Calculated properties

Compound; Symmetry; Functional; Energy of formation [eV per atom]
SrSe3; No. 113; PBEsol; -1.01
AlSbSiS; No. 156; r2SCAN+D3(BJ); -0.41
CdSiGeO5; No. 15; MACE-MPA-0 (machine-learned potential); -2.01
MoRuIrO6; P3m1; HSE06; -0.98
Zr3Al; Pmmn; PBEsol; -0.27
In3GaP4; No. 215; BEEF-vdW; -0.25
Na2Ga2Se3Te; No. 5; r²SCAN; -0.94
BiAuOSe; Cmme; r²SCAN; -0.66
TiNbCu2; No. 123; PET-OMAD-S (machine-learned potential); 0.00
Sr2HgO3; I4/mmm; SevenNet-l3i5+D3(BJ) (machine-learned potential); -2.04
Pd5Pb; No. 155; PBEsol; -0.17
CoNiCu4; No. 123; r²SCAN; 0.07